thiogallate-type cadmium aluminum selenide was studied in DFT-PBEsol, where its cell parameter a equals 5.743 Å, its c lattice constant equals 10.74 Å, its ρ equals 4.522 g/cm^3, its average nearest-neighbor distance equals 2.440 Å, its shortest Se–X distance (X in the first shell) equals 2.406 Å and its longest center-to-vertex distance in the Se coordination polyhedron equals 2.639 Å. Experiment gives it a = 5.73, c = 10.6 Å (defect chalcopyrite, 298 K) and a density of 4.54 g/cm³ (defect chalcopyrite).

Within MACE-MPA-0 (machine-learned potential), MgCu₅O₆ (P3m1, No. 156) is found to have a Voigt–Reuss–Hill shear modulus of 18.78 GPa, a VRH-averaged elastic modulus E of 53.71 GPa, a single-crystal elastic constant C11 of 163.7 GPa, a single-crystal elastic constant C12 of 134.5 GPa, a single-crystal elastic constant C13 of 102.8 GPa and a single-crystal elastic constant C33 of 156.8 GPa.

Pb₂TiNbO₆ (P4/mmm, No. 123) (at 2.5 GPa) was studied in DFT-PBEsol, where its change in cell volume equals -1.274 %.

Hf₄Zr₂NbN₇ (C2/m, No. 12) (+1.5% strain applied along the [001] axis) was studied in DFT-PBE, where its longest center-to-vertex distance in the Zr coordination polyhedron equals 2.362 Å and its mean transverse normal strain equals -0.463 %.

ordered Sn₀.₃₇₅Si₀.₁₂₅Ge₀.₅ (P3m1, No. 156) (-1.5% (112̄0) biaxial strain) was studied in DFT (r2SCAN), where its cell volume per atom equals 26.4 Å^3/atom.

Ni₃Cd₃Te₄ (Pm, No. 6) (-0.8% (010) biaxial strain) was studied in DFT-PBEsol, where its electronic DOS in a window of about ±0.2 eV centered on the Fermi energy equals 0.479 states/eV per atom, its total energy per atom referenced to zero strain equals 0.715 meV/atom and its mean biaxial stress (tension positive) equals -0.643 GPa.

Within DFT-PBE, CdHgZnTe3 (P3m1) (+0.8% uniaxial strain along [11-20]) is found to have a cell volume per atom of 34.3 Å^3/atom.

Within DFT-PBEsol, B2 ruthenium monosilicide is found to have a bulk modulus of 278 GPa.